{"formula": "Ag₂Si₂Y₅", "sg": "Cmce, orthorhombic", "xc": "r²SCAN", "mean atomic volume [Å3/atom]": 25}
{"formula": "CO₃Rb₂", "sg": "P2₁/c, monoclinic", "xc": "r²SCAN", "K0 [GPa]": 23}
{"formula": "Ba7BiTe5", "sg": "Cmcm", "xc": "r2SCAN+rVV10", "⟨V_Bader⟩(Ba) [Å^3]": 33.2, "⟨V_Bader⟩(Bi) [Å^3]": 70.4, "⟨V_Bader⟩(Te) [Å^3]": 56.0}
{"formula": "AsMgMnO₅", "sg": "P2₁2₁2₁, orthorhombic", "xc": "r2SCAN+U", "stiffness coefficient c11 [GPa]": 122, "stiffness coefficient c12 [GPa]": 24.3, "stiffness coefficient c13 [GPa]": 62.8, "stiffness coefficient c22 [GPa]": 71.0, "stiffness coefficient c23 [GPa]": 55.6, "stiffness coefficient c33 [GPa]": 135}